monoclinic Hf3C2O (#12), point defect Si_i; r²SCAN; single-atom silicon binding energy in the host -4.03 eV; relaxation volume of one Si interstitial 21.5 Å^3; net cell magnetic moment change ΔM for one added Si atom 0.00 μB
TiW3 (Fm-3m), interstitial Si; r²SCAN; single-atom silicon binding energy in the host -4.42 eV; relaxation volume of one Si interstitial 20.6 Å^3; net cell magnetic moment change ΔM for one added Si atom 0.00 μB